Computed values

PdScAs [#62]; r2SCAN+rVV10; shear elastic modulus 63 GPa; Young's modulus (Y) 163 GPa
Ag2InGe [Pmma]; r²SCAN; E$_{f}$ 0.06 eV atom⁻¹